First-principles data

* MgPd$_{14}$Ti (space group P4/mmm), neutral Mg-on-Pd antisite (site 2 of 5), 32-atom supercell: r²SCAN (remark: doubtful: the average over energy may be far from the value at the Fermi level itself, and can even change the other way) DOS within ~0.4 eV of E$_F$ 0.921 states/eV per atom
* Ni$_3$Si$_8$Ti (space group R$\bar{3}$m), Ge atom occupying a Si lattice site (site 1 of 4), dopant: Ge, 4.17%: HSE DOS within ~0.4 eV of E$_F$ 0.309 states/eV per atom
* C$_2$WY (space group Pnma), Si atom occupying a C lattice site (next to 2 W), 1 out of 16: GGA-PBEsol DOS within ~0.4 eV of E$_F$ 0.317 states/eV per atom
* Al$_2$NiO$_4$ (space group I4$_1$/amd): rev-vdW-DF2 DOS within ~0.4 eV of E$_F$ 0.433 states/eV per atom, electron spin polarization in an energy window around E$_F$ -99.92 %, max. atomic spin moment m$_s$ 1.558 μB
* ZrWMo2S8 (space group P3m1): LDA DOS within ~0.4 eV of E$_F$ 0.145 states/eV per atom
* RhRu$_2$Ta (space group P4/mmm), neutral Ta-on-Rh antisite, 32-atom supercell: BEEF-vdW DOS within ~0.4 eV of E$_F$ 0.934 states/eV per atom
* CaGa$_5$Pt (space group P4/mmm), Cd atom occupying a Ga lattice site (12-fold site), 1 out of 20: r2SCAN+SOC DOS within ~0.4 eV of E$_F$ 0.286 states/eV per atom
* C$_2$GeSi$_7$ (space group Cm): GFN1-xTB (tight binding) DOS within ~0.4 eV of E$_F$ 0.090 states/eV per atom
* MoReS$_4$ (space group Pmmn): rev-vdW-DF2 DOS within ~0.4 eV of E$_F$ 0.435 states/eV per atom
* AsGa$_3$N$_2$ (space group P3m1): r2SCAN+D3(BJ) DOS within ~0.4 eV of E$_F$ 0.082 states/eV per atom
* AlGe$_4$La$_2$Zn$_3$ (space group P$\bar{4}$m2), Cd atom occupying a Zn lattice site (5-fold site), dopant: Cd, 16.7%: HISS (remark: doubtful) DOS within ~0.4 eV of E$_F$ 0.328 states/eV per atom
* CeNi9Si2 (space group I41/amd): HSE DOS within ~0.4 eV of E$_F$ 0.472 states/eV per atom
* V2GaC (space group P63/mmc), Cr substituting for V, 1 in 16: GGA-PBEsol DOS within ~0.4 eV of E$_F$ 0.579 states/eV per atom
* B1 InN, Mg atom occupying an In lattice site, dopant: Mg, 25%: GGA-PBEsol DOS within ~0.4 eV of E$_F$ 0.515 states/eV per atom
* MoNi2Si3 (space group Pmc21), V substituting for Mo, 1 in 4: GGA-PBEsol DOS within ~0.4 eV of E$_F$ 0.289 states/eV per atom
* Ta3Si5C8 (space group Pm), Sb substituting for Si (site 4 of 5), 1 in 10: optB88-vdW DOS within ~0.4 eV of E$_F$ 0.305 states/eV per atom
* Zr3TaC2N2 (space group R-3m), neutral N vacancy, 32-atom cell: r²SCAN DOS within ~0.4 eV of E$_F$ 0.283 states/eV per atom
* CuInPd$_2$ (space group P4/mmm), neutral Cu vacancy, 32-atom supercell: r²SCAN DOS within ~0.4 eV of E$_F$ 0.246 states/eV per atom
* half-Heusler ErPdSb, Ir atom occupying a Pd lattice site, 1 out of 8: r²SCAN (remark: doubtful) DOS within ~0.4 eV of E$_F$ 1.295 states/eV per atom
* As$_3$Sc$_{10}$Se$_3$ (space group P$\bar{6}$2m), neutral As-on-Sc antisite (5-fold site), 32-atom supercell: GGA-PBEsol DOS within ~0.4 eV of E$_F$ 0.743 states/eV per atom
* hexagonal BaFeO$_3$, Rh atom occupying a Fe lattice site (site 1 of 2), 1 out of 6: LDA DOS within ~0.4 eV of E$_F$ 0.356 states/eV per atom, electron spin polarization in an energy window around E$_F$ -30.26 %, total magnetic moment per cell 17.42 μB, max. atomic spin moment m$_s$ 3.531 μB
* CNNb$_2$ (space group Cmc2$_1$), B atom occupying a N lattice site, 1 out of 8: GGA-PBEsol DOS within ~0.4 eV of E$_F$ 0.595 states/eV per atom
* Cu$_3$Sn (space group P6$_3$/mmc): r²SCAN DOS within ~0.4 eV of E$_F$ 0.252 states/eV per atom
* Mg7Sc (space group I4/mmm): vdW-DF-cx DOS within ~0.4 eV of E$_F$ 0.559 states/eV per atom
* Sr3Mg2 (space group P4/mmm): MS1 DOS within ~0.4 eV of E$_F$ 0.941 states/eV per atom
* Si$_3$Y (space group I4/mmm), Hf atom occupying an Y lattice site (site 1 of 2), dopant: Hf, 12.5%: GGA-PBEsol DOS within ~0.4 eV of E$_F$ 0.381 states/eV per atom
* BiMg$_3$Pt$_{12}$ (space group P4/mmm), Ag atom occupying a Pt lattice site (site 3 of 5), 1 out of 24: r²SCAN DOS within ~0.4 eV of E$_F$ 0.601 states/eV per atom
* Y2Pd5Ag (space group I4/mmm): GGA-PBEsol DOS within ~0.4 eV of E$_F$ 0.180 states/eV per atom
* Ag$_2$Au$_9$Sn (space group P4/mmm), neutral interstitial C, 24-atom supercell: HSE03 DOS within ~0.4 eV of E$_F$ 0.270 states/eV per atom
* B$_2$Ir (space group Pmmn): vdW-DF3-opt1 DOS within ~0.4 eV of E$_F$ 0.281 states/eV per atom
* La$_4$PoTe$_3$ (space group Pm$\bar{3}$m): LDA+SOC DOS within ~0.4 eV of E$_F$ 0.795 states/eV per atom
* C$_2$GeSi$_9$ (space group Pmm2), P atom occupying a Si lattice site (site 2 of 9), 1 out of 36: GGA-PBEsol DOS within ~0.4 eV of E$_F$ 0.116 states/eV per atom